Computed values

Calculations on the band of the O-H stretch of hydrogen-bonded OH bonded to Si (one mode per cell) at the reacting site before the step O-HfCl3* + HCOOH → O-HfCl2(O2CH)* + HCl (earlier: HfCl4 binds at O-H and loses Cl as HCl) on hydroxylated (101) face of α-cristobalite SiO2 with 4.9 OH nm⁻² present as single silanols (A_cell = 1.6 nm²) with DFT-PBEsol (remark: not checked against measurements; rough, from few k-points) yield an IR intensity per cell summed over both in-plane directions of 790 km/mol.